Calculated properties

## Tl₆NpCl₁₂ (space group P1̄)
r²SCAN+U results
Tl 6s orbital occupancy per atom: 1.8
band center ε_6s − E_VBM of occupied Tl states: -3.29 eV
Tl 6p orbital occupancy per atom: 0.8
Np 6d orbital occupancy per atom: 2.1
Np 5f orbital occupancy per atom: 3.8
band center ε_5f − E_VBM of occupied Np states: -1.49 eV